DFT results

Calculations on an antimony-for-selenium substitution (site 4 of 4) in monoclinic HfZr2TaSe8 (hafnium zirconium tantalum selenide) (space group C2/m) (1 out of 16) with mBEEF yield an average DOS within approximately ±0.4 eV of the Fermi level of 0.350 states/eV per atom.

Calculations on a germanium-for-antimony substitution (site 1 of 2) in triclinic ordered InP0.75Sb0.25 (space group P1) (1 out of 4) with r2SCAN (remark: doubtful) yield a substitutional energy of 0.59 eV.

Calculations on monoclinic AsSb3P2 (space group Cm) with r²SCAN+D3(BJ) yield a V/N of 26.7 Å³/atom.

With PBEsol, we obtain for Ga2Te5 (space group I4/m) a V/N of 30.1 Å³/atom.

With r2SCAN, we obtain for a neutral Sc-on-Y antisite in Y2Sc3InN6 (space group P2/m) (24-atom cell) an average outward relaxation of the first-neighbor shell around the defect of -0.063 Å and a largest displacement magnitude among host-lattice atoms of 0.070 Å.

With PET-OMat-S (machine-learned potential), we obtain for a neutral carbon interstitial in tetragonal Ru-Cu-Al compound Ru2CuAl3 (space group P4/nmm) (pure-element reservoirs, 24-atom supercell) a ΔE_f of 2.82 eV.

With HSE03, we obtain for Sc2SbBi (space group P63/mmc) an average DOS within approximately ±0.4 eV of the Fermi level of 0.179 states/eV per atom, a modulus of rigidity (Hill average) of 39.49 GPa, a VRH Young's modulus of 99.13 GPa, an elastic stiffness constant C11 of 106.7 GPa, an elastic stiffness constant C12 of 42.12 GPa and an elastic stiffness constant C13 of 49.42 GPa.

With MS0, we obtain for Nb substituting for Zn in rock-salt ZnO (space group Fm-3m) (1 in 16) (remark: doubtful: the moment doesn't fit the electron count, so bands are partly filled on this k-mesh) a total magnetic moment per cell of 2.037 Bohr magnetons and a maximum atom-resolved spin moment of 1.536 Bohr magnetons.

Calculations on monoclinic Zn4SbPN6 (space group Cm) with HSE06 yield a V/N of 11.7 Å³/atom.

Calculations on orthorhombic Zn2ZrGe2 (zinc zirconium germanide) (space group Cmcm) with PET-OMAD-S (machine-learned potential) yield an enthalpy of formation of -0.42 eV/atom.

Calculations on orthorhombic PtCo3Si2 (platinum cobalt silicide) (space group Pmc21) with MACE-MPA-0 (machine-learned potential) yield a Debye temperature from elastic constants of 412.4 K.

Calculations on Bi substituting for Sn in PtCuZn3Sn2 (space group P63/mmc) (1 in 12) with PBEsol yield an average DOS within approximately ±0.4 eV of the Fermi level of 0.278 states/eV per atom.